Task: estimate the DFT (r2SCAN) result for the antipolar Pbca phase of Hf₀.₅Zr₀.₅O₂ with 3.12% of the cations replaced by La, another 3.12% by Al and 1.56% of the O atoms removed for charge compensation (zero stress, one Hf₁₅Zr₁₅LaAlO₆₃ special quasirandom structure (SQS)) (remark: not checked against measurements).
Answer: shortest lattice parameter of the pseudocubic cell 5.026 Å, length of the middle pseudocubic axis 5.088 Å and longest pseudocubic lattice parameter 5.244 Å

Q: What does r²SCAN-D4//ωB97X-D3(BJ) give for the gas-phase dissociative electron attachment e⁻ + Si(iPr)F3 → Si(iPr)F2 + F⁻ (remark: not checked against measurements)?
A: The thermochemical threshold at 0 K is 3.57 eV.